DFT results

| compound | space group | case | theory | result |
|---|---|---|---|---|
| orthorhombic FeCo2Pd5 | Cmmm | - | GGA-PBEsol | density 10.97 g/cm³; mean distance to the nearest neighbour 2.621 Å; lattice constant a 7.530 Å; lattice constant b 7.587 Å; lattice constant c 3.738 Å; mean distance from the Pd site to its 12 nearest neighbours 2.668 Å |
| HfFe4Zr | F-43m | +2% uniaxial strain along [001] | GGA-PBEsol | density 9.937 g/cm³; mean distance to the nearest neighbour 2.559 Å; shortest distance from Hf to its first shell of neighbours 2.845 Å; longest distance from Hf to its first shell of neighbours 2.992 Å; mean transverse strain -0.676 % |
| hexagonal MgV2B6 | P6/mmm | - | r²SCAN | density 4.316 g/cm³; mean distance to the nearest neighbour 1.917 Å; lattice constant a 5.193 Å; lattice constant c 3.148 Å; mean distance from the V site to its 12 nearest neighbours 2.335 Å |
| tetragonal Hf4VCN4 | I4mm | - | r²SCAN | density 12.30 g/cm³; mean distance to the nearest neighbour 2.184 Å; lattice constant a 3.166 Å; lattice constant c 22.44 Å; mean distance from the V site to its 6 nearest neighbours 2.221 Å |